Computed values

According to DFT (LDA), neutral cadmium on the zinc site (site 1 of 3) in Cd₅Zn₃Se₈ (Cm) (32-atom cell, from the pure elements) (remark: doubtful: it includes the strain energy of another functional's geometry) has a formation energy of 0.00 eV.

At the DFT (r2SCAN) level, the (100) surface of YSc4N5 (I4/m) (10.8 Å film) shows a theoretical smallest direct gap of 1.013 eV.

At the hybrid DFT (HSE06) level, a copper substitutional on aluminum in MoSi2-type Au₂Al (1 in 9) shows a density of states within about 0.4 eV of the Fermi level of 0.207 states/eV per atom.

At the rVV10 level, Pb substituting for Ga (site 1 of 8) in Ga8TeSe5S2 (Pm) (1 in 32) shows a substitution energy of 1.45 eV.

According to hybrid DFT (HSE06), a Pt₃Ga(101) slab (I4/mcm) (9.0 Å film) has a density of states within about 0.2 eV of the Fermi level of 0.439 states/eV per atom.

At the hybrid DFT (HSE06) level, dicesium uranium hexabromide (Cs₂UBr₆) (Fm3̄m) (remark: doubtful) shows a theoretical widest gap near the Fermi level of 3.050 eV.

According to optPBE-vdW, a palladium substitutional on iridium in D019 WIr₃ (1 in 18) has a density of states within about 0.4 eV of the Fermi level of 0.655 states/eV per atom.

According to hybrid DFT (HSE06), Yb₃Pd₄ (R3̄) (remark: doubtful: the average over energy may be far from the value at the Fermi level itself, and can even change the other way) has a density of states within about 0.4 eV of the Fermi level of 0.594 states/eV per atom.

According to DFT-PBEsol, a (100) film of SrMnRhGe2 (about 8 Å thick, with Cu for the outermost Mn) has a mean distance to the nearest neighbour of 2.540 Å, a height between the outermost atoms of 6.418 Å and a distance from a replaced site to the nearest atom of the rest of the film of 2.366 Å.

At the DFT (r2SCAN) level, AuGaTe₂ (I4̄2d) shows a formation energy of -0.27 eV/atom.

According to DFT-PBEsol, a barium substitutional on rubidium in RbBeCl₃ (C2/m) (1 in 6) (remark: doubtful: the moment doesn't fit the electron count, so bands are partly filled on this k-mesh) has a net spin moment of the cell of 0.889 μB and a largest spin moment on one atom of 0.216 μB.

At the DFT-PBEsol level, TiNb₂Mo₃ (Amm2) shows a density of states within about 0.2 eV of the Fermi level of 0.967 states/eV per atom.

At the DFT-PBEsol level, a cobalt substitutional on nickel (5-fold site) in SrNi₂Ga₂ (Cmme) (1 in 12) shows a density of states within about 0.4 eV of the Fermi level of 0.631 states/eV per atom.

At the hybrid DFT (HSE06) level, the (010) surface of RhCu5Al6 (Cmmm) (6.3 Å film) (remark: doubtful) shows a work function of 4.64 eV.

According to DFT (r2SCAN), a Cd₂SeTe(010) slab (Cm) (11.1 Å film) has a surface energy of 0.26 J/m2.

According to DFT (r2SCAN), an AuCoS₂(010) slab (P2/c) (16.6 Å film) has an electron affinity of 5.07 eV.

According to DFT (LDA), Mo substituting for Ti in LaTiAlGe2 (I-4m2) (1 in 5) (remark: doubtful: it includes the strain energy of another functional's geometry) has a substitution energy of 1.22 eV.

According to DFT (r2SCAN), Ba₄AgZn (P4/mmm) has a formation energy of -0.15 eV/atom.

At the TM level, a tin substitutional on magnesium in MgZr₂N₃ (Pnma) (1 in 8) shows a density of states within about 0.4 eV of the Fermi level of 0.180 states/eV per atom.

According to r²SCAN+D3(BJ), an ultrathin sheet of HfZrS₄ (C2/c) (2 layers) has a cleavage energy of 0.36 J/m2.

According to DFT (r2SCAN), the (100) surface of Hf4ZrC2N3 (C2/m) (9.3 Å film) has a mean distance to the nearest neighbour of 2.150 Å, a distance between the film's outermost nuclei of 8.092 Å and a shortest distance between two atoms of 2.014 Å.

At the HSE12 level, a neutral Te-on-In antisite in KInTe2 (I4/mcm) (32-atom cell) (remark: doubtful) shows a theoretical widest gap near the Fermi level of 0.503 eV and a theoretical gap between filled and empty levels of 0.503 eV.

According to r²SCAN+rVV10, a tin substitutional on niobium in monoclinic wolframite scandium orthoniobate (1 in 8) has a net spin moment of the cell of 1 μB and a largest spin moment on one atom of 0.265 μB.

At the HSEsol level, a MnBiSe₂Br(010) slab (Pnma) (8.0 Å film) (remark: not the ground state) shows an ionization potential of 5.98 eV.